At the RPBE level, Ir3Cu surface alloy on Ir(111), confined to the top layer (remark: the added element's arrangement is assumed) shows a work function Φ of 5.2 eV.
According to HSE, a Sc atom occupying a Ce lattice site (Sc_{Ce}) in ceria (CeO2) (with the pure elements as reservoirs) (remark: a hybrid suits this metal reservoir poorly; not checked against measurements) has a defect formation energy E^f for a mid-gap Fermi level of 3.05 eV, a favoured charge state with the Fermi energy at the middle of the band gap of -1 e, a formation energy in the +2 charge state with the Fermi level at the valence band maximum of 0.72 eV, a formation energy in the +1 charge state with the Fermi level at the valence band maximum of 1.79 eV and a formation energy in the -1 charge state with the Fermi level at the valence band maximum of 4.86 eV.
At the r2SCAN+rVV10 level, MoCl5 adsorbed on a full inhibitor layer of butanal (bound by butanal → C4H7O* + ½ H2; 5.9 per nm²), less one molecule per cell, on clean (110) facet of Mo (1.54 nm² cell) (remark: the adsorbed precursor is ionized, so this holds only at about one per cell) shows a nearest-neighbor distance from the molecule's Cl to inhibitor H of 2.66 Å, a precursor Mo height above the top non-hydrogen atom of the undisturbed layer of 1.1 Å and a net Bader charge of the adsorbed molecule of -0.81 e.
At the optB88-vdW//rev-vdW-DF2 level, the Langmuir–Hinshelwood step SiI* + H* → HI* + Si* on Si-terminated Mo5Si3(110) (remark: not checked against measurements) shows a reaction energy at infinite separation of the adsorbed species of 1.71 eV.
At the rev-vdW-DF2 level, an ordered monolayer of the carboxylic acid C13H23F3O2 (R-COOH → RCOO* + ½ H2, R = 12,12,12-trifluorododecyl) on bare Ru(0001) (3.17 molecules per nm², 1 per cell) shows a gauche defect count of the molecular tails of 0 per cell, an average number of bonds between adsorbate and surface, N_b of 2 per molecule and an average O(molecule)–Ru(surface) bond distance of 2.09 Å.
According to r2SCAN+rVV10, a single adsorbed silver atom on bare (0001)-oriented theta-TaN terminated by its tantalum plane (remark: this method missed its lab check on barriers; the slab's magnetism may be an artefact) has an adatom migration barrier for hopping in the most favorable direction of 0.152 eV.
According to PBE0-D3(BJ)//ωB97X-D3(BJ), gaseous InMe(iBu) (name: isobutyl(methyl)indium) (remark: not checked against measurements) has a vertical IP of 6.49 eV, an adiabatic IP of 5.53 eV, a vertical electron affinity of 0.67 eV, an AEA of 1.22 eV and a VDE (anion) of 1.45 eV.
According to HSE, single hydrogen atom at an oxygen vacancy site in amorphous In-Ga-Zn oxide, cation ratio In:Ga:Zn = 2:1:3 (remark: a learned potential made the glass; not checked against measurements) has a σ(ΔE) over sites per H for vacancy filling from H2(g), q_empty = 0, q_filled = +1, E_F = E_CBM of 0.46 eV and a σ(ΔE) over sites per H for vacancy filling from H2(g), q_empty = +2, q_filled = +1, E_F = E_CBM of 0.44 eV.